First-principles data

- Au2Ca4S in P21/m: r2SCAN mean S-site bond distance (CN = 4) 2.676 Å
- AuSSb in C2/m: r2SCAN mean S-site bond distance (CN = 4) 2.615 Å
- As4BiS4Sb3 in Cm: r2SCAN+D3(BJ) mean S-site bond distance (CN = 4) 2.804 Å